Fe2Ga3(10-10) surface (space group P-3m1), outermost layer a half layer of Ga, subsurface FeGa; r2SCAN; perpendicular relaxation of the outermost gallium atoms away from the slab's central plane 0.01 Å
Ca7NbSi2N9(111) surface (space group P21/m), outermost layer N, subsurface 5 Ca; r2SCAN; perpendicular relaxation of the outermost nitrogen atoms away from the slab's central plane -0.10 Å
alpha-CsHF2(101) surface (space group I4/mcm), outermost layer a half layer of Cs, subsurface F; r2SCAN; perpendicular relaxation of the outermost cesium atoms away from the slab's central plane -0.06 Å
C18H32MnN2O8P2(111) surface (space group P-1), outermost layer a half layer of H, subsurface H; r²SCAN+rVV10; perpendicular relaxation of the outermost hydrogen atoms away from the slab's central plane 0.06 Å
10H-ZnS(11-20) surface, outermost layer ZnS, subsurface ZnS; r2SCAN; perpendicular relaxation of the outermost zinc atoms away from the slab's central plane -0.44 Å; perpendicular relaxation of the outermost sulfur atoms away from the slab's central plane 0.12 Å
GdCd2(10-10) surface (space group P6/mmm), outermost layer Cd, subsurface Gd; r2SCAN; perpendicular relaxation of the outermost cadmium atoms away from the slab's central plane 0.04 Å
CuNi9O10(10-3) surface (space group P-1), outermost layer CuNi9O10, subsurface CuNi9O10; r²SCAN+U; perpendicular relaxation of the outermost nickel atoms away from the slab's central plane -0.04 Å; perpendicular relaxation of the outermost oxygen atoms away from the slab's central plane 0.00 Å; perpendicular relaxation of the outermost copper atoms away from the slab's central plane 0.12 Å
Zn3P2S8(100) surface (space group P-4n2), outermost layer a half layer of P2S4, subsurface 2 S; r2SCAN; perpendicular relaxation of the outermost phosphorus atoms away from the slab's central plane -0.28 Å
In3AsSe2S(010) surface (space group Pmn21), outermost layer In, subsurface Se; r²SCAN+rVV10; perpendicular relaxation of the outermost indium atoms away from the slab's central plane -0.26 Å
Ba6Ge5N2(001) surface (space group Pmmn), outermost layer 2 Ba, subsurface BaGe2; r2SCAN; perpendicular relaxation of the outermost barium atoms away from the slab's central plane 0.03 Å
Mg2GeS4(201) surface (space group Pnma), outermost layer S (out of 3 S), subsurface a half layer of Mg, MgS, 2 S (out of 3 S) and Ge; r2SCAN; perpendicular relaxation of the outermost sulfur atoms away from the slab's central plane 0.09 Å
Ge3SeS2(100) surface (space group P21/m), outermost layer Ge, subsurface Se and GeS; r²SCAN+rVV10; perpendicular relaxation of the outermost germanium atoms away from the slab's central plane -0.11 Å
LaCuOSe(100) surface (space group P4/nmm), outermost layer LaCuOSe, subsurface LaCuOSe; r2SCAN; perpendicular relaxation of the outermost lanthanum atoms away from the slab's central plane -0.16 Å; perpendicular relaxation of the outermost copper atoms away from the slab's central plane -0.60 Å; perpendicular relaxation of the outermost oxygen atoms away from the slab's central plane 0.06 Å; perpendicular relaxation of the outermost selenium atoms away from the slab's central plane 0.07 Å
Rb2MnTe2(110) surface (space group Ibam), outermost layer Rb, subsurface Te; r²SCAN+rVV10; perpendicular relaxation of the outermost rubidium atoms away from the slab's central plane -0.17 Å
Ba3Ge2B6O16(011) surface (space group P-1), outermost layer O, subsurface O and B; r2SCAN; perpendicular relaxation of the outermost oxygen atoms away from the slab's central plane -0.28 Å
SrCaVF6(10-12) surface (space group P-31c), outermost layer 2 F, subsurface F; r²SCAN+U; perpendicular relaxation of the outermost fluorine atoms away from the slab's central plane -0.07 Å
HoFeO3 (space group Pnma), (121) surface, ending in O over 2 O, O and O; r²SCAN+U; perpendicular relaxation of the outermost oxygen atoms away from the slab's central plane -0.11 Å
Sr2PdCuGa4(010) surface (space group Amm2), outermost layer Sr2PdCuGa4, subsurface Sr2PdCuGa4; r2SCAN; perpendicular relaxation of the outermost copper atoms away from the slab's central plane -0.07 Å; perpendicular relaxation of the outermost gallium atoms away from the slab's central plane 0.03 Å; perpendicular relaxation of the outermost palladium atoms away from the slab's central plane -0.04 Å; perpendicular relaxation of the outermost strontium atoms away from the slab's central plane -0.09 Å
Y2MgSe4 spinel(110) surface, outermost layer a half layer of YSe2, subsurface YMgSe2; r²SCAN+rVV10; perpendicular relaxation of the outermost yttrium atoms away from the slab's central plane -0.29 Å
Cu2PSe4(101) surface (space group I-42m), outermost layer Se, subsurface Cu; r2SCAN; perpendicular relaxation of the outermost selenium atoms away from the slab's central plane 0.09 Å
Ca2Pd2Si(010) surface (space group Fdd2), outermost layer a half layer of Si, subsurface Ca; r2SCAN; perpendicular relaxation of the outermost silicon atoms away from the slab's central plane -0.28 Å
LiGdCl4 (space group I41/a), (101) surface, ending in Cl over Li; r2SCAN; perpendicular relaxation of the outermost chlorine atoms away from the slab's central plane -0.41 Å
Ca5Ag3(110) surface (space group I4/mcm), outermost layer a half layer of Ca2Ag2, subsurface 2 Ca; r2SCAN; perpendicular relaxation of the outermost calcium atoms away from the slab's central plane 0.11 Å; perpendicular relaxation of the outermost silver atoms away from the slab's central plane -0.43 Å
TbFe2Si2(101) surface (space group I4/mmm), outermost layer a half layer of Tb, subsurface Fe; r2SCAN; perpendicular relaxation of the outermost terbium atoms away from the slab's central plane -0.26 Å